First-principles data

compound  space group  method  L*  redness (a*)  b* (CIELAB color)  chroma (C*ab)
tetragonal YAgSn₂  P4/mmm, No. 123  r2SCAN  84  1  3  3
CaSnBi  Cmcm  r²SCAN+rVV10  85  1  0.00  1
trigonal Ta₇Nb₂  P3̄m1, No. 164  r2SCAN  70  8  -4  9
Ta14NbRh  Cmmm  r2SCAN  78  2  4  5
Sc11Pd4Al9  Cmmm  r2SCAN  80  -1  3  3
cubic TiPdAuGa  F4̄3m, No. 216  r2SCAN  75  -9  -3  9
NiIrTe6  R-3  r2SCAN  83  1  4  4
hexagonal Zr₅SiSb₃  P6₃/mcm, No. 193  r2SCAN  77  4  6  7
monoclinic Y₃Te₂S₂  C2/m, No. 12  r²SCAN+rVV10  56  -7  -3  8
rhombohedral Ba₃Rh₇B₂  R3̄m, No. 166  r2SCAN  77  2  6  7
tetragonal SrPdCuSbAs  P4/nmm, No. 129  r2SCAN  63  22  4  23
monoclinic PdIrSe₄  P2/m, No. 10  r²SCAN+rVV10  79  -1  7  7
La5YS6  C2/m  r2SCAN  67  23  17  29
orthorhombic PrPdSn  Pnma, No. 62  r2SCAN  71  1  4  4
tetragonal HfRh₅Ga₄  P4/mmm, No. 123  r2SCAN  75  0.00  2  2
tetragonal CrFeRh₂  I4̄m2, No. 119  r2SCAN  83  3  -1  4